1. fluorinated α-Al2O3(0001), with 5.1 terminal F and 5.1 bridging F per nm², recoil ejection of O from the surface, kick along the outward normal to the O atom, which has 3 O-Al bonds to the surface and lies 2.37 Å below the highest atom, 1.37 nm² cell at 0 K: r2SCAN mean length of its O-Al bonds to the surface (before the kick) 1.81 Å, Bader charge of the kicked O (before the kick) -1.63 e, mean Bader charge of the Al bonded to it (before the kick) 2.51 e
2. bare tetragonal SrTiO3(001), SrO-ended, ordered monolayer of the amine C8H19N (R-NH2 → RNH2*, R = octyl), 3.3 molecules per nm², 1 per cell: optB88-vdW on rev-vdW-DF2 geometries (remark: this kind of calculation missed its lab check; such changes were mostly too negative) change in work function on coating (the step in the vacuum level, with no band bending) 0.21 eV
3. amorphous In-Ga-O with In:Ga = 3:1, In atom (bonded to 4 O; 3.26 Å from the defect) at an O vacancy holding two H (charge +2; as one H on metal and a hydroxyl; the missing O was bonded to 2 In and 2 Ga; nearest metals Ga at 1.8 Å, In at 2.4 Å, Ga at 2.4 Å, In at 2.4 Å and Ga at 3.4 Å): r2SCAN (remark: not checked against measurements; a learned potential made the glass; without the cell's charged background, about 0.2 eV higher per unit of positive charge; with the core hole its sign may differ) initial-state In 1s binding-energy shift (relative to its element's mean in the defect-free film) 0.41 eV, initial-state In 1s binding-energy shift (relative to the same atom without the defect) 0.16 eV
4. gaseous TaCl2I, name: dichloroiodotantalum: binary-encounter-Bethe (BEB) theory on G0W0 levels//ωB97X-D3(BJ) (remark: not checked against measurements; a ground state's spin is unsure) peak total electron-impact ionization cross section 17.5 Å², electron energy at the peak of the ionization cross section 61 eV
5. low quartz (O2Si), complex of substitutional carbon on the silicon site and substitutional germanium on the silicon site (C_Si–Ge_Si), net spin 1 μB at charge -1 and 0 μB at charge -2: HSE06 (remark: one charge is never the lowest (negative U); the same atoms are lower as another defect; such barriers missed their lab check, and real ones can be far lower) classical capture barrier from the configuration-coordinate curves (electron capture at charge -1) 0.02 eV, Marcus capture barrier (electron capture at charge -1) 0.02 eV
6. RuSi (Pm-3m), vacancy-mediated tungsten diffusion, on Si's site, paired with a vacancy of Si: r2SCAN (remark: not checked against measurements; may not be converged with the cell's size) solute-vacancy binding energy (positive if they attract) 0.49 eV
7. sixfold-coordinated site on ScF3(100), reaction Sc* + 3 F* + 2 Si(CH3)3(OCH3)(g) → Sc vacancy + ScF(OCH3)2(g) + 2 SiF(CH3)3(g) at a top Sc atom (originally bonded to 6 F), 1.62 nm² cell: ωB97M-V//r2SCAN+rVV10 (remark: r2SCAN+rVV10 missed its lab check on which materials etch; includes a rearrangement of the surface; the vacancy's form may be peculiar to r2SCAN+rVV10) overall reaction energy per atom removed 4.57 eV
8. β-Si3N4 (P63/m), Hf on Si's site next to P on Si's site, charge 0, spin 1/2, about C1 symmetry, nucleus: Si with 4 N at 1.68 to 1.76 Å, 2.93 Å from the atom with the most spin: HSE06 (remark: this charge is never the stable one; the isotropic part lacks core polarization) isotropic ²⁹Si hyperfine coupling a -0.03 MHz, axial ²⁹Si hyperfine coupling b (A∥ = a + 2b) -3.45 MHz
9. Hf0.5Zr0.5O2/SiO2 on a (001)-oriented silicon substrate, Si atom (bonded to 3 O at 1.62 to 1.66 Å and 1 Si at 2.49 Å; 1.5 Å from the defect's centre; 0.5 Å into the amorphous SiO2 from the SiO2/Hf0.5Zr0.5O2 interface nearest the channel's lower face) at an O vacancy (charge 0; 1.7 Å into the amorphous SiO2 from the SiO2/Hf0.5Zr0.5O2 interface nearest the channel's lower face) in a stack: PBEsol ΔSCF on HSE06 geometries (remark: atoms' shifts narrowly missed their lab check; one small model of the interface; a final state kept from drawing electrons into an empty level; the frozen core made Si's shifts 12% too large in test molecules) core-level Si 2p binding-energy shift (relative to the same atom without the defect) -0.73 eV, initial-state part of the Si 2p shift (relative to the same atom without the defect) -0.14 eV, final-state (screening) part of the Si 2p shift (relative to the same atom without the defect) -0.59 eV
10. AlN, complex of substitutional zinc on the aluminum site and a nitrogen vacancy (Zn_Al–V_N), charge +1, spin 1/2, about Cs symmetry, nucleus: Al with 3 N at 1.84 to 1.85 Å, with the most spin, mean of 2 alike: r2SCAN on HSE06 geometries (remark: the isotropic part lacks core polarization) isotropic ²⁷Al hyperfine coupling a 84.8 MHz, axial ²⁷Al hyperfine coupling b (A∥ = a + 2b) 13.8 MHz
11. Si0.25Ge0.75(001)-2×1 (clean), band of the Si-H stretch of SiH bonded to two Ge and Si (one mode per cell) at the reacting site after the step SiH3CH3(g) → SiH2CH3* + H* (at the two atoms of one dimer (bare Si and bare Si)), 2.5 nm² cell: PBEsol (remark: the product may have lower forms) harmonic wavenumber 2082 cm-1
12. amorphous In-Ga-O with In:Ga = 1:5, O atom (neighbours Ga at 1.82 Å (which has 4 O), Ga at 1.85 Å (4 O), Ga at 1.91 Å (4 O); 2.44 Å from the defect) at an O vacancy (charge +2; the missing O was bonded to 3 Ga; nearest metals Ga at 2.1 Å, Ga at 2.4 Å, Ga at 3.0 Å, Ga at 3.1 Å and Ga at 3.6 Å): LAK on r2SCAN geometries (remark: such values missed their lab check; a learned potential made the glass; includes a lasting rearrangement of the glass) quadrupole coupling C_Q of ¹⁷O 5.46 MHz, field-gradient asymmetry η 0.17